Q: What does PET-OMat-S (machine-learned potential) give for MoCoSi in F4̄3m?
A: The E_form is -0.20 eV per atom.

Q: What does LDA give for ordered PtGe₀.₅Si₀.₅ in P2₁/m (+1% biaxial strain in the (001) plane, other dimensions held)?
A: The density of states within about 0.2 eV of the Fermi energy is 0.258 states/eV per atom.

Task: estimate the SevenNet-l3i5 (machine-learned potential) result for NaSb₂NbO₆ in P4mm.
Answer: V/N 15.9 Å3/atom

Task: estimate the PBE result for fluorite-type germanium dioxide (remark: doubtful).
Answer: density of states within about 0.2 eV of the Fermi energy 0.042 states/eV per atom

Q: What does PBEsol give for GeSi3 in Pmn21 (-1.5% biaxial strain in the (001) plane)?
A: The V/N is 20.3 Å3/atom.

Q: What does LAK give for Ti₄Mo₂BN in P3̄m1?
A: The density of states within about 0.2 eV of the Fermi energy is 1.048 states/eV per atom.

Task: estimate the PBE result for lithium iron arsenate in I4̄.
Answer: density of states within about 0.2 eV of the Fermi energy 0.691 states/eV per atom, spin polarisation near the Fermi level -99.78 % and largest atomic spin magnetic moment 3.521 μB

Q: What does LDA give for Sc4InN5 in R-3m (+2% biaxial strain in the (0001) plane)?
A: The hole effective mass (harmonic mean over directions) is 0.578 mₑ and the mean biaxial stress (tension positive) is 9.247 GPa.

Task: estimate the PBE result for ordered In₀.₇₅Al₀.₂₅Sb₀.₅As₀.₅ in R3m.
Answer: V/N 31.3 Å3/atom

Task: estimate the PBEsol+SOC result for NbAl in P4/mmm.
Answer: density of states within about 0.2 eV of the Fermi energy 0.528 states/eV per atom and average vF 5.489 10⁵ m/s

Q: What does PET-OMat-S (machine-learned potential) give for Ca₃Ce₃Sn₂ in Pmmm?
A: The bulk elastic modulus is 32 GPa.

Task: estimate the rigid-ion Morse (force field) result for ordered Sr₀.₅Ca₀.₅TiO₃ in Cmcm (+2% biaxial strain in the (001) plane).
Answer: strain energy 7.427 meV atom⁻¹ and mean biaxial stress (tension positive) 4.984 GPa